Simulation summary

* amorphous TiO2 with 4.1 OH per nm², reaction O-H* + Hf(NMe2)4 → O-Hf(NMe2)3* + HNMe2 (Hf(NMe2)4 = tetrakis(dimethylamido)hafnium) at a full inhibitor layer of butanethiol (bound by BuSH + OH* → C4H9S* + H2O; 2.7 per nm²), less one molecule per cell,, 1.46 nm² cell, gas at 10 Pa: transition-state theory on rev-vdW-DF2//r2SCAN+rVV10 (remark: not checked against measurements; from a constrained structure, not a true saddle; one patch of a glass that a learned potential made; the true top may be higher; with estimated vibrations) log10 of the net rate per site in s⁻¹, ignoring competing reactions (150 °C) 4.1, log10 of the net rate per site in s⁻¹, ignoring competing reactions (250 °C) 4.1, log10 of the net rate per site in s⁻¹, ignoring competing reactions (350 °C) 3.7
* Si (Fd-3m) with Bi on 1.85% of the Si sites (9.2×10²⁰ cm⁻³), periodic array of neutral dopants, at the undoped r2SCAN lattice, no spin-orbit coupling: r²SCAN (remark: not checked against measurements) shift of the valence band edge on doping (aligned at the host's cores) -0.022 eV, spectral weight kept by the valence band edge 98 %, share of the valence band edge on Bi 4.7 %, shift of the conduction band edge on doping (aligned at the host's cores) -0.083 eV, spectral weight kept by the conduction band edge 94 %, share of the conduction band edge on Bi 4.9 %
* SiH3 adsorbed on Mo(110) precovered with 3.6 Br per nm², 1.12 nm² cell: RPBE//rev-vdW-DF2 (remark: the same calculation in rev-vdW-DF2 missed its lab check on clean surfaces; an adsorbed state may be short-lived) formation energy (against SiH4(g) and H2(g)) -1.40 eV, change in adsorption energy from the clean surface (positive if weaker) 0.21 eV
* gaseous CaO⁻, doublet, anion of: calcium monoxide: ωB97X-D3(BJ) Hirshfeld charge on the Ca atom -0.13 e, Hirshfeld charge on the O atom -0.87 e, Hirshfeld spin population on the Ca atom 0.99, Hirshfeld spin population on the O atom 0.01
* the reaction RuO(CH2CHCH2)* → RuO* + CH2CHCH2* on Ru(0001): rev-vdW-DF2 (remark: this method puts whole depositions too far uphill) reaction energy (each species adsorbed separately) 0.15 eV
* loss of one H atom from adsorbed SiH(CH3)2 to the Cu(111) surface, leaving Si(CH3)2* and H*: harmonic transition-state theory on rev-vdW-DF2 (remark: this method missed its lab check on barriers) log10 of the forward rate constant in s⁻¹ (200 °C) 10.7, log10 of the forward rate constant in s⁻¹ (300 °C) 11.3, log10 of the forward rate constant in s⁻¹ (400 °C) 11.7, log10 of the backward rate constant in s⁻¹ (300 °C, per site at unit coverages) 11.6
* one N atom replacing one O atom in amorphous In-Ga-Zn oxide (In:Ga:Zn atomic ratio 1:3:2), O site originally coordinated by three Ga (1.86, 1.87, 2.19 Å) and one In (2.30 Å), EF at the CBM, referenced to ½N2 and ½O2: HISS (remark: a learned potential made the glass; not checked against measurements, and a related check on crystals missed; one site in one model) formation energy (charge -1) 3.31 eV
* Hf0.25Zr0.75O2 with the monoclinic P21/c structure and 3.12% cationic substitution by Ce, stress-free, Zr24Hf7CeO64 SQS supercell, one configuration: r²SCAN mean static permittivity (at fixed strain) 20.0, lowest principal static permittivity (at fixed strain) 16.6, middle principal static permittivity (at fixed strain) 20.8, highest principal static permittivity (at fixed strain) 22.6